Simulation summary

When InGa4AlN6 (space group P3m1) is calculated with MS2, the calculated smallest direct gap is 1.101 eV. When Sr2ZrTiO6 (space group P4/mmm) (at 4 GPa) is calculated with DFT-PBE, the calculated smallest direct gap is 2.155 eV. We ran DFT-HSE06 on WMoSeSTe<sub>2</sub> (space group P3m1, no. 156) (under uniaxial strain of +1.6% in the [11-20] direction, other dimensions fixed) and found that its calculated smallest direct gap is 1.220 eV. We ran B3PW91 on Al<sub>3</sub>SbAs<sub>2</sub> (space group P3m1, no. 156) (-1.5% (0001) biaxial strain) and found that its calculated smallest direct gap is 1.791 eV. When Pb<sub>2</sub>SbCl (space group P3m1, no. 156) is calculated with DFT-HSE06, the calculated smallest direct gap is 0.879 eV. We ran HSE06@PBE on beta-Pb3P2O8 (space group R-3m) and found that its calculated smallest direct gap is 4.795 eV. When strontium magnesium niobate (Sr<sub>3</sub>MgNb<sub>2</sub>O<sub>9</sub>) (space group P-3m1, no. 164) (uniaxial strain ε = +1% along [11-20]) is calculated with DFT-HSE06, the calculated smallest direct gap is 4.405 eV. When an atomically thin sheet of ScBiSe<sub>2</sub>Te is calculated with HSEsol, the calculated smallest direct gap is 1.215 eV.